DFT results

At the r2SCAN level, cubic GaSb shows a highest phonon frequency of 6.98 THz, a direction-averaged slow transverse sound speed of 2.31 km/s, a direction-averaged fast transverse sound speed of 2.60 km/s and a direction-averaged longitudinal sound speed of 4.25 km/s. At the HSE06 (partly with r²SCAN force constants) level, cubic GaP shows a highest phonon frequency of 12.3 THz, a direction-averaged slow transverse sound speed of 3.57 km/s, a direction-averaged fast transverse sound speed of 4.04 km/s and a direction-averaged longitudinal sound speed of 6.44 km/s. At the r2SCAN level, zincblende AlP (space group F-43m, cubic) shows a highest phonon frequency of 15.0 THz, a direction-averaged slow transverse sound speed of 4.45 km/s, a direction-averaged fast transverse sound speed of 5.18 km/s and a direction-averaged longitudinal sound speed of 8.34 km/s. According to r2SCAN, wurtzite AlN (space group P6_3mc, hexagonal) has a highest phonon frequency of 27.7 THz, a direction-averaged slow transverse sound speed of 6.13 km/s, a direction-averaged fast transverse sound speed of 6.42 km/s and a direction-averaged longitudinal sound speed of 11.0 km/s. According to HSE06 (partly with r²SCAN force constants), β-Si3N4 has a highest phonon frequency of 34.5 THz, a direction-averaged slow transverse sound speed of 6.10 km/s, a direction-averaged fast transverse sound speed of 6.97 km/s and a direction-averaged longitudinal sound speed of 11.5 km/s. According to PBEsol (partly with r²SCAN force constants), ZnInGaO4 (space group R3m) (ordered model) has a highest phonon frequency of 19.5 THz, a direction-averaged slow transverse sound speed of 2.95 km/s, a direction-averaged fast transverse sound speed of 3.28 km/s and a direction-averaged longitudinal sound speed of 6.28 km/s. According to r2SCAN, zincblende CdTe (space group F-43m, cubic) has a highest phonon frequency of 4.84 THz, a direction-averaged slow transverse sound speed of 1.53 km/s, a direction-averaged fast transverse sound speed of 1.85 km/s and a direction-averaged longitudinal sound speed of 3.28 km/s. According to HSE06 (partly with r²SCAN force constants), zinc-blende GeSi (space group F-43m) (ordered model) has a highest phonon frequency of 12.8 THz, a direction-averaged slow transverse sound speed of 3.70 km/s, a direction-averaged fast transverse sound speed of 4.13 km/s and a direction-averaged longitudinal sound speed of 6.65 km/s.